Calculated properties

Crystal & Space group & System & Theory & Remark & Energy of substitution [eV] \\
\hline
AgGa$_6$ & P4/mmm & Sn atom occupying a Ga lattice site (Sn$_{\mathrm{Ga}}$) (12-fold site), substituted fraction x = 1/24 & rev-vdW-DF2 & doubtful: it includes the strain energy of another functional's geometry & 0.28 \\
AgAlS$_2$ & P3m1 & Nb atom occupying an Ag lattice site (Nb$_{\mathrm{Ag}}$), substituted fraction x = 1/9 & PET-OMat-S (machine-learned potential) & - & 1.32 \\